{"compound": "bare W(110)", "system": "H2O adsorbed on a full inhibitor layer of acetylacetone (enol) (bound by Hacac → C5H7O2* + ½ H2; 2.7 per nm²), 1.48 nm² cell, gas at 10 Pa", "method": "transition-state theory on optB88-vdW//r2SCAN+rVV10", "remark": "r2SCAN+rVV10 missed its lab check on layers' densities and losses", "log10(equilibrium coverage) of the molecularly adsorbed species at 250 °C, as a fraction of sites and with reactions neglected": -10.4}
{"compound": "bare (110) face of molybdenum", "system": "bis(ethylcyclopentadienyl)ruthenium adsorbed on a full inhibitor layer of bis(dimethylamino)dimethylsilane (bound by SiMe2(NMe2)2 → SiC6H17N2* + ½ H2; 2.0 per nm²), 1.54 nm² cell, gas at 10 Pa", "method": "transition-state theory on rev-vdW-DF2//r2SCAN+rVV10", "remark": "not checked against measurements; with estimated vibrations", "log10(equilibrium coverage) of the molecularly adsorbed species at 250 °C, as a fraction of sites and with reactions neglected": -8.6}
{"compound": "bare TiN(100) surface", "system": "TiCl4 adsorbed on a full inhibitor layer of acetylacetone (enol) (bound by Hacac → C5H7O2* + ½ H2; 3.4 per nm²), less one molecule per cell,, 1.78 nm² cell, gas at 10 Pa", "method": "transition-state theory on rev-vdW-DF2//r2SCAN+rVV10", "remark": "not checked against measurements; it binds more strongly between the inhibitors; the adsorbed precursor is ionized, so this holds only at about one per cell; with estimated vibrations", "log10(equilibrium coverage) of the molecularly adsorbed species at 250 °C, as a fraction of sites and with reactions neglected": -5.6}
{"compound": "bare (0001) face of cobalt", "system": "MoCl5 adsorbed on a full inhibitor layer of (dimethylamino)trimethylsilane (bound by SiMe3(NMe2) → SiC5H14N* + ½ H2; 2.0 per nm²), 1.47 nm² cell, gas at 10 Pa", "method": "transition-state theory on rev-vdW-DF2//r2SCAN+rVV10", "remark": "not checked against measurements; the inhibitors move aside, over an unknown barrier; with estimated vibrations", "log10(equilibrium coverage) of the molecularly adsorbed species at 400 °C, as a fraction of sites and with reactions neglected": 0.0}
{"compound": "hydroxylated m-ZrO₂(1̄11) slab carrying 4.5 bridging OH per nm²", "system": "H2 adsorbed on a full inhibitor layer of butylphosphonic acid (bound by BuPO3H2 + OH* → PC4H10O3* + H2O; 4.5 per nm²), 1.33 nm² cell, gas at 10 Pa", "method": "transition-state theory on rev-vdW-DF2//r2SCAN+rVV10", "remark": "r2SCAN+rVV10 missed its lab check on layers' densities and losses; the reference surface relaxed to a lower form", "log10(equilibrium coverage) of the molecularly adsorbed species at 250 °C, as a fraction of sites and with reactions neglected": -6.6}
{"compound": "amorphous WO₃ with 4.1 OH/nm² (model of the native oxide on W)", "system": "tricarbonyl(trimethylenemethane)ruthenium adsorbed on a full inhibitor layer of (dimethylamino)trimethylsilane (bound by SiMe3(NMe2) + H* → SiC3H9* + C2H7N; 2.7 per nm²), less one molecule per cell,, 1.46 nm² cell, gas at 10 Pa", "method": "transition-state theory on r2SCAN+rVV10", "remark": "not checked against measurements; one patch of a glass that a learned potential made; with estimated vibrations", "log10(equilibrium coverage) of the molecularly adsorbed species at 250 °C, as a fraction of sites and with reactions neglected": -7.3}
{"compound": "amorphous Al₂O₃ with 7.2 OH/nm²", "system": "(2,4-dimethylpentadienyl)(ethylcyclopentadienyl)ruthenium adsorbed, 1.11 nm² cell, gas at 10 Pa", "method": "transition-state theory on rev-vdW-DF2//r2SCAN+rVV10", "remark": "not checked against measurements; one patch of a glass that a learned potential made; the slab has a lower form", "log10(equilibrium coverage) of the molecularly adsorbed species at 250 °C, as a fraction of sites and with reactions neglected": -4.7}
{"compound": "amorphous Si₃N₄ with 4.3 NH₂ and 4.3 NH per 100 Å² of surface", "system": "H2 adsorbed on a full inhibitor layer of benzenethiol (bound by PhSH + NH2* → C6H5S* + NH3; 3.4 per nm²), 1.16 nm² cell, gas at 10 Pa", "method": "transition-state theory on ωB97M-V//r2SCAN+rVV10", "remark": "r2SCAN+rVV10 missed its lab check on layers' densities and losses; one patch of a glass that a learned potential made; the slab has a lower form", "log10(equilibrium coverage) of the molecularly adsorbed species at 250 °C, as a fraction of sites and with reactions neglected": -7.5}